DFT results

Crystal  Symmetry  Case  Functional  Remark  Result
ceria (CeO2)  Fm-3m  Si substituting for O, 1 in 32  PBEsol  -  net spin moment of the cell 4 μB; largest spin moment on one atom 0.282 μB
cubic Zn$_4$RhSc  F-43m, #216  W$_\text{Sc}$ center, 1 in 4  optB88-vdW  -  net spin moment of the cell 2.935 μB; largest spin moment on one atom 1.345 μB
orthorhombic H$_2$HgNCl  Pmma, #51  V$_\text{N}^{0}$ center, 40-atom cell  PBEsol+D3(BJ)  -  net spin moment of the cell 1 μB; largest spin moment on one atom 0.189 μB
BaCaGeS4  #11  N at the S position (NS) (site 1 of 3), 1 out of 16  PBEsol+SOC  -  net spin moment of the cell 1 μB; largest spin moment on one atom 0.493 μB; largest orbital moment on one atom, in size 0.000 μB
hexagonal WNa$_6$P$_4$  P6$_3$mc, #186  S$_\text{P}$ center (7-fold site), 1 in 16  PBEsol  -  net spin moment of the cell 0.957 μB; largest spin moment on one atom 0.307 μB
low quartz (silicon dioxide)  -  Mg$_\text{Si}$ center, 1 in 9  r2SCAN  -  net spin moment of the cell 2 μB; largest spin moment on one atom 0.404 μB
trigonal CaSr$_2$O$_3$  P-3m1, #164  Rb$_\text{Sr}$ center, 1 in 8  PBEsol  -  net spin moment of the cell 0.991 μB; largest spin moment on one atom 0.128 μB
V5S8  C2/m  P substituting for V (site 1 of 3), 5% P  HSE12s  -  net spin moment of the cell 34 μB; largest spin moment on one atom 1.943 μB
rhombohedral Al$_2$B$_4$N$_5$As  R3, #146  Cd$_\text{Al}$ center (site 2 of 2), 1 in 8  PBEsol  -  net spin moment of the cell 1 μB; largest spin moment on one atom 0.105 μB
Ag2ZnGeTe4  I-4  V substituting for Ge, 1 in 4  PBEsol  -  net spin moment of the cell 1 μB; largest spin moment on one atom 1.270 μB
rhombohedral GeBi$_2$Te$_4$  R-3m, #166  Nb$_\text{Bi}$ center, 1 in 8  MS2  -  net spin moment of the cell 2 μB; largest spin moment on one atom 1.608 μB
pyrite-type SnN$_2$  -  V$_\text{N}^{0}$ center, 24-atom cell  PBEsol  doubtful  net spin moment of the cell 0.116 μB; largest spin moment on one atom 0.018 μB
CsCuBr3  I4/mmm  neutral Br vacancy (site 2 of 2), 30-atom cell  r2SCAN+D4  -  net spin moment of the cell 1 μB; largest spin moment on one atom 0.315 μB
cation-ordered rock-salt trilithium niobate  -  Fe$_\text{Nb}$ center, 1 in 4  LAK  -  net spin moment of the cell 3 μB; largest spin moment on one atom 2.523 μB
ZrSn4S4Se6  P3m1  neutral Se vacancy (site 5 of 6), 45-atom cell  rVV10  doubtful: the moment doesn't fit the electron count, so bands are partly filled on this k-mesh  net spin moment of the cell 1.624 μB; largest spin moment on one atom 0.277 μB
α-germanium monotelluride  R3m, #160  Cr$_\text{Ge}$ center, 6.25% Cr  Hartree-Fock  -  net spin moment of the cell 4 μB; largest spin moment on one atom 4.281 μB
LiLuNiGe  F-43m  Mg substituting for Li, 1 in 8  r2SCAN  doubtful  net spin moment of the cell 0.466 μB; largest spin moment on one atom 0.043 μB
monoclinic distrontium silicate  -  H$_\text{O}$ center (site 3 of 4), 1 in 16  AM05  -  net spin moment of the cell 1 μB; largest spin moment on one atom 0.313 μB
rhombohedral Ni$_3$CdCs$_4$F$_{12}$  R-3m, #166  V$_\text{Cs}^{0}$ center (site 2 of 2), 40-atom cell  PBEsol  -  net spin moment of the cell 13 μB; largest spin moment on one atom 1.827 μB
tetragonal Rb$_2$SiH$_5$F  I4mm, #107  V$_\text{Rb}^{0}$ center, 36-atom cell  SOGGA  doubtful: the moment doesn't fit the electron count, so bands are partly filled on this k-mesh  net spin moment of the cell 0.782 μB; largest spin moment on one atom 0.024 μB
Al6P2As3Sb  P3m1  neutral Al vacancy (site 5 of 6), 48-atom cell  PBEsol+SOC  doubtful: the moment doesn't fit the electron count, so bands are partly filled on this k-mesh  net spin moment of the cell 0.807 μB; largest spin moment on one atom 0.240 μB; largest orbital moment on one atom, in size 0.002 μB
monoclinic zinc molybdenum oxide  C2/m, #12  N$_\text{O}$ center (site 3 of 5), 1 in 16  PBEsol  -  net spin moment of the cell 1 μB; largest spin moment on one atom 0.623 μB
cubic Ba$_4$NaB$_3$N$_6$  Im-3m, #229  C$_\text{N}$ center, 1 in 12  TASK  -  net spin moment of the cell 0.999 μB; largest spin moment on one atom 0.330 μB
galena (PbS)  Fm-3m  Se substituting for Pb, 1 in 16  r2SCAN  -  net spin moment of the cell 2 μB; largest spin moment on one atom 0.648 μB
hexagonal Ba$_3$Sb$_2$P  P-62m, #189  V$_\text{P}^{0}$ center, 36-atom cell  r2SCAN  doubtful: the moment doesn't fit the electron count, so bands are partly filled on this k-mesh  net spin moment of the cell 0.750 μB; largest spin moment on one atom 0.025 μB
monoclinic SnPdS$_4$  C2/m, #12  P$_\text{S}$ center (next to 1 Pd and 2 Sn), 1 in 36  BEEF-vdW  doubtful: the moment doesn't fit the electron count, so bands are partly filled on this k-mesh  net spin moment of the cell 0.750 μB; largest spin moment on one atom 0.171 μB
rhombohedral Ga$_2$In$_5$P$_6$As  R3m, #160  V$_\text{In}^{0}$ center (site 1 of 5), 42-atom cell  revPBE0  doubtful  net spin moment of the cell 1 μB; largest spin moment on one atom 0.085 μB
Zn2SiO4  I-42d  Ag substituting for Si, 1 in 8  LDA  -  net spin moment of the cell 3 μB; largest spin moment on one atom 0.773 μB
ZnMoF6  -  Nb substituting for Mo in a sheet, 1 in 4  PBEsol  -  net spin moment of the cell 7 μB; largest spin moment on one atom 1.369 μB
Na2TiTeO6  R3  neutral Te vacancy, 40-atom cell  r2SCAN  -  net spin moment of the cell 6 μB; largest spin moment on one atom 0.896 μB
orthorhombic AlGaScN$_3$  Cmc2$_1$, #36  V$_\text{Sc}^{0}$ center, 24-atom cell  PBEsol  -  net spin moment of the cell 2.949 μB; largest spin moment on one atom 0.804 μB
monoclinic HgAg$_2$SiSe$_2$Te$_2$  C2, #5  Al$_\text{Hg}$ center, 1 in 4  r2SCAN  doubtful  net spin moment of the cell 0.452 μB; largest spin moment on one atom 0.072 μB